Computed values

At the DFT-r2SCAN level, PtGeO4 (space group P2/m, monoclinic) shows an electron effective mass of 0.68 m_0.
At the r2SCAN+rVV10 level, the lithium lead vanadium oxide LiPbVO4 (space group P21/m, monoclinic) shows an electron effective mass of 2.00 m_0.
At the DFT-r2SCAN level, the francium potassium tin oxide FrKSnO3 (space group C2/c, monoclinic) shows an electron effective mass of 0.38 m_0.
According to r2SCAN+rVV10, C28H32O4S2 (space group P-1, triclinic) has an electron effective mass of 5.70 m_0.
At the r2SCAN+rVV10 level, the thallium lanthanum neptunium selenide Tl3LaNp2Se6 (space group C2/m, monoclinic) shows an electron effective mass of 0.64 m_0.
At the DFT-r2SCAN level, the calcium bismuth gallium oxide CaBiGaO4 (space group Cmcm, orthorhombic) shows an electron effective mass of 0.77 m_0.
At the DFT-r2SCAN level, TcOF2 (space group Pnna, orthorhombic) shows an electron effective mass of 5.00 m_0.
At the DFT-r2SCAN level, the rubidium rhodium oxide Rb3RhO3 (space group Cmcm, orthorhombic) shows an electron effective mass of 3.30 m_0.